Computed values

## antifluorite dimagnesium plumbide, at the lattice parameters of Mg2Sn
AM05 results
Hill-averaged shear modulus GH: 26.52 GPa
VRH-averaged elastic modulus E: 67.13 GPa
elastic stiffness constant C11: 78.14 GPa
elastic stiffness constant C12: 32.58 GPa
elastic stiffness constant C44: 29.35 GPa
Poisson's ratio from the Hill-averaged bulk and shear moduli: 0.266
measured: unstrained Mg2Pb (Fm-3m): shear modulus 28.3 GPa, Young's modulus 68.2 GPa, C11 71.7 GPa, C12 22.1 GPa, C44 30.9 GPa, Poisson's ratio 0.21